{"formula": "Ag1 Co2 Mn1 N1", "sg": "#123", "xc": "PET-OMat-S (machine-learned potential)", "formation energy from the elements [eV per atom]": -0.04}
{"formula": "Ti5Zn", "sg": "P4/mmm", "xc": "PET-OMAD-S (machine-learned potential)", "remark": "doubtful: it relaxed to a cell whose proportions differ from the given one's by over 8%", "B0 [GPa]": 100}